DFT results

rhombohedral ScInSe₂(112̄0) in R3̄m, d_slab = 7.7 Å
functional: DFT (LDA)
remark: doubtful: it includes the strain energy of another functional's geometry
γ_surf: 0.67 J m⁻²

L12 TaIr₃(311), d_slab = 4.7 Å
functional: MACE-MPA-0 (machine-learned potential)
γ_surf: 2.99 J m⁻²

Li2NbF6 in P-31m, (10-11) surface, 12.5 Å film
functional: SevenNet-0 (machine-learned potential)
γ_surf: 0.37 J m⁻²

Rh3Ni in I4/mmm, (100) surface, 7.4 Å film
functional: DFT-PBEsol
γ_surf: 2.78 J m⁻²

H2InPO5 in P-1, (100) surface, 10.4 Å film
functional: DFT-PBEsol
γ_surf: 0.91 J m⁻²

tetragonal CoPt₂(100) in I4/mmm, d_slab = 5.4 Å
functional: DFT-PBEsol
γ_surf: 2.26 J m⁻²

orthorhombic Nb₆Mo₅Co(001) in Immm, d_slab = 6.7 Å
functional: DFT-r2SCAN
γ_surf: 2.82 J m⁻²

NaYTl2Cl6 in R-3, (11-20) surface, 15.0 Å film
functional: PET-OMat-S (machine-learned potential)
γ_surf: 0.20 J m⁻²

tetragonal Ni₄Cu(110) in I4/m, d_slab = 7.8 Å
functional: EAM (force field)
γ_surf: 2.15 J m⁻²

triclinic Mg₂Ta₂O₇(010) in P1̄, d_slab = 5.1 Å
functional: DFT-HSE06
γ_surf: 0.85 J m⁻²

triclinic BaI₄(100) in P1̄, d_slab = 11.5 Å
functional: PET-OMAD-S (machine-learned potential)
γ_surf: 0.14 J m⁻²

Zr3Zn2O in P4132, (001) surface, 3.6 Å film
functional: DFT-r2SCAN
γ_surf: 1.89 J m⁻²

trigonal CoNiW₂P₄(101̄0) in P3̄m1, d_slab = 8.6 Å
functional: HISS
remark: doubtful: it includes the strain energy of another functional's geometry
γ_surf: 2.34 J m⁻²

orthorhombic BaIn(001) in Cmcm, d_slab = 5.5 Å
functional: DFT-r2SCAN
γ_surf: 0.46 J m⁻²

rhombohedral Co₂Pt₂Ni₃(112̄0) in R3m, d_slab = 5.2 Å
functional: DFT-r2SCAN
γ_surf: 2.11 J m⁻²

Hf5Bi4 in I4/m, (001) surface, 7.6 Å film
functional: DFT-r2SCAN
γ_surf: 1.22 J m⁻²

SrN in C2/m, (010) surface, 9.3 Å film
functional: MACE-MPA-0 (machine-learned potential)
γ_surf: 0.65 J m⁻²

Sr2Mn3As2O2 in I4/mmm, (100) surface, 3.9 Å film
functional: DFT-HSE06
remark: doubtful: it includes the strain energy of another functional's geometry
γ_surf: 0.71 J m⁻²

rhombohedral NiAgCu₂(112̄0) in R3̄m, d_slab = 6.6 Å
functional: EAM (force field)
γ_surf: 1.39 J m⁻²

CoCu3In6 in P3m1, (11-20) surface, 8.9 Å film
functional: MACE-MPA-0 (machine-learned potential)
γ_surf: 0.60 J m⁻²

tetragonal Co₄Pt₅Ni(110) in P4/mmm, d_slab = 5.7 Å
functional: DFT-r2SCAN
γ_surf: 2.18 J m⁻²

monoclinic Pd₄CuSn(100) in C2/m, d_slab = 9.0 Å
functional: DFT (LDA)
remark: doubtful: it includes the strain energy of another functional's geometry
γ_surf: 1.67 J m⁻²

tetragonal IrRhCo₂(100) in I4̄m2, d_slab = 7.2 Å
functional: DFT-HSE06
remark: doubtful: it includes the strain energy of another functional's geometry
γ_surf: 1.85 J m⁻²

monoclinic Y₂Al₃Si₂(001) in C2/m, d_slab = 6.4 Å
functional: DFT-PBEsol
γ_surf: 1.38 J m⁻²